Simulation summary

strontium zirconium oxide in Pm-3m, in the unit cell of SrTiO₃
functional: HSE06
theoretical energy gap: 5.29 eV

CrNiSe₂ in P-3m1, external pressure of 2.5 GPa
functional: HSE06
theoretical energy gap: 0.00 eV

PtPb₄ in Ccce
functional: PBEsol
crystallographic density Dx: 12.69 g cm⁻³
⟨dNN⟩: 2.868 Å
cell length a: 6.676 Å
b-axis length: 12.04 Å
cell parameter along the c axis: 6.667 Å
⟨dNN⟩ (Pb site, 4-fold coordination): 3.057 Å

WTaAl6 in C2/m
functional: PBE
crystallographic density Dx: 7.016 g cm⁻³
⟨dNN⟩: 2.707 Å
cell length a: 9.252 Å
b-axis length: 3.886 Å
cell parameter along the c axis: 7.606 Å
lattice angle β of the conventional cell: 114.3 °